DFT results

[DFT (r2SCAN)] HfZrTi2Ta4Ge4 [Amm2]: volume = 17.8 Å3/atom
[vdW-DF2] BeCd2S2Se [Imm2]: bulk modulus B0 = 53 GPa
[DFT (r2SCAN)] Sn5ZnS3Se3 [R3], on the lattice of Cd5ZnS3Se3: avg. NN distance rNN = 2.497 angstrom, Sn-site bond length averaged over the 4 nearest neighbours = 2.737 angstrom
[DFT (r2SCAN)] CaAgGa3 intermetallic [I-4m2]: phonon-limited basal-plane resistivity at 300 K = 16.46 μΩ·cm, e-ph resistivity at 300 K (I ∥ c) = 14.64 μΩ·cm, electron-phonon coupling constant λ = 0.442, electronic MFP λe (T = 300 K) = 9.328 nm
[DFT (PBEsol)] Zr4AgAu3Zn4 intermetallic [Imm2]: volume = 17.2 Å3/atom
[GAM] CoCu4In intermetallic [F-43m] (remark: not the ground state; doubtful): volume = 14.2 Å3/atom
[r²SCAN+rVV10] manganese metagermanate [Pmma] (remark: not the ground state): formation enthalpy = -1.86 eV atom⁻¹
[hybrid DFT (HSE06)] Si3Te4 [R-3m] (remark: doubtful): density of states within about 0.2 eV of the Fermi energy = 0.462 states/eV per atom
[DFT (LDA)] GaB3N4 [P-43m]: volume = 7.1 Å3/atom
[hybrid DFT (HSE06)] V3C2N [Immm], +0.5% biaxial strain parallel to (001): volume = 8.7 Å3/atom
[DFT (PBEsol)] lithium beryllium silicide Li2BeSi [F-43m]: directional harmonic mean hole mass ⟨1/mh*⟩⁻¹ = 0.107 m_0, isotropic shear modulus μ (Hill approximation) = 66.34 GPa, Hill Young's modulus EH = 149.3 GPa, c11 = 134.0 GPa, c12 = 32.66 GPa
[WC] TaVNb2W2C6 [Amm2] (remark: doubtful: it includes the strain energy of another functional's geometry): formation enthalpy = -0.34 eV atom⁻¹
[DFT (PBEsol)] PdCuSc2 intermetallic [Fm-3m] (remark: without LO-TO splitting): highest Γ-point phonon frequency = 243 1/cm
[hybrid DFT (HSE06)] ZrPtIn5 intermetallic [P4/mmm] (remark: doubtful: it includes the strain energy of another functional's geometry): formation enthalpy = -0.38 eV atom⁻¹
[DFT (r2SCAN)] BaSrCa4La2Ni2 [I4/mmm]: D_calc = 3.526 g/cc, avg. NN distance rNN = 3.035 angstrom, a = 8.294 angstrom, unit cell dimension c = 10.69 angstrom, mean bond length at the Sr site for 12-fold coordination = 4.027 angstrom, mean bond length at the Ba site for 12-fold coordination = 4.027 angstrom
[DFT (PBEsol)] PdCoO2 delafossite, +1.2% biaxial strain parallel to (0001): density of states within about 0.2 eV of the Fermi energy = 0.169 states/eV per atom, mean magnitude of the group velocity on the Fermi surface = 5.111 10⁵ m/s, total energy per atom referenced to zero strain = 3.450 meV atom⁻¹, average in-plane stress (tensile positive) = 4.427 GPa